Simulation summary

Within r2SCAN, CaCrH₅ [Pnma] is found to have a mean spins with what they induce (Cr) of 2.9 μB.
Within r²SCAN+U, Hg₄NiF₁₀ [C2/m] is found to have a mean spins with what they induce (Ni) of 2 μB.
Within r2SCAN, TaCo₂Au [P4/mmm] (remark: With all its spins parallel, the crystal lies 74 meV per spin above this order in r2SCAN, which is far less than in the model. So its spins don't follow the model, and none of these values can be relied on) is found to have a mean spins with what they induce (Co) of 0.98 μB.
FeIn(AsO₄)₂ [I4̄m2] was studied in r²SCAN+U, where its mean spins with what they induce (Fe) equals 5 μB.
SrNiIrO₆ [P312] was studied in r²SCAN+U, where its mean spins with what they induce (Ir) equals 3 μB.
Ba2CaAlSi2 [Ibam] was studied in r2SCAN, where its mean spins with what they induce (Ba) equals 0.40 μB.
Within r²SCAN+U, Sr2CeMnO6 [P21/c] is found to have a mean spins with what they induce (Mn) of 3 μB.
CrSeS [P3̄m1] was studied in r2SCAN, where its mean spins with what they induce (Cr) equals 1.49 μB.
MgInMoO₄ [Imma] was studied in r2SCAN, where its mean spins with what they induce (Mo) equals 2.76 μB.
Within r2SCAN, NaRhF5 [C2/c] is found to have a mean spins with what they induce (Rh) of 1 μB.
Within r²SCAN+U, MnVO₄ [Pc] is found to have a mean spins with what they induce (Mn) of 4 μB.
Within r²SCAN+U+rVV10, RbMgTiBr₆ [C2/c] is found to have a mean spins with what they induce (Ti) of 1 μB.
TiAuGa [P6₃/mmc] was studied in r2SCAN, where its mean spins with what they induce (Ti) equals 1.06 μB.
Bi₄MnSe₇ [C2/m] was studied in r²SCAN+rVV10, where its mean spins with what they induce (Mn) equals 5 μB.
Fr₂MnCl₅ [I4mm] was studied in r²SCAN+U+rVV10, where its mean spins with what they induce (Mn) equals 4 μB.
BaFeF₄ [Cmc2₁] was studied in r²SCAN+U, where its mean spins with what they induce (Fe) equals 4 μB.
Within r²SCAN+U+rVV10, CdCl2-type CoCl₂ is found to have a mean spins with what they induce (Co) of 3 μB.
CuH₄P₂O₆ [P2₁/c] was studied in r2SCAN, where its mean spins with what they induce (Cu) equals 1 μB.
Within r2SCAN, SrCaCoN2 [C2/m] is found to have a mean spins with what they induce (Co) of 2.06 μB.
Rb₂TlFeO₄ [I4̄] was studied in r²SCAN+U, where its mean spins with what they induce (Fe) equals 5 μB.
Within r2SCAN, TbFe2Si2 [I4/mmm] is found to have a mean spins with what they induce (Fe) of 2.51 μB.
RbVO(PO₄) [P2₁2₁2₁] was studied in r²SCAN+U, where its mean spins with what they induce (V) equals 1 μB.
Ca3MnN3 [P63/m] was studied in r2SCAN, where its mean spins with what they induce (Mn) equals 2 μB.
CoAlF5 [C2/m] was studied in r²SCAN+U, where its mean spins with what they induce (Co) equals 3 μB.
Within r²SCAN+U+rVV10, CrOF [Pmmn] is found to have a mean spins with what they induce (Cr) of 3 μB.
Within r2SCAN, Sr₄RuO₆ [R3̄c] is found to have a mean spins with what they induce (Ru) of 2 μB.
Within r2SCAN, VRhPdCu [P4mm] is found to have a mean spins with what they induce (V) of 0.97 μB.
Within r²SCAN+rVV10, Rb₂TcI₂Br₄ [C2/m] is found to have a mean spins with what they induce (Tc) of 3 μB.
CoRu₂Ga₃ [P4/mmm] was studied in r2SCAN, where its mean spins with what they induce (Co) equals 0.61 μB.
LaMgCo [P1̄] was studied in r2SCAN, where its mean spins with what they induce (Co) equals 1.05 μB.
LaCuTa2O7Cl [P4/mmm] was studied in r²SCAN+U, where its mean spins with what they induce (Cu) equals 1 μB.
Within r2SCAN, NiPSe₃ [R3̄] is found to have a mean spins with what they induce (Ni) of 1.85 μB.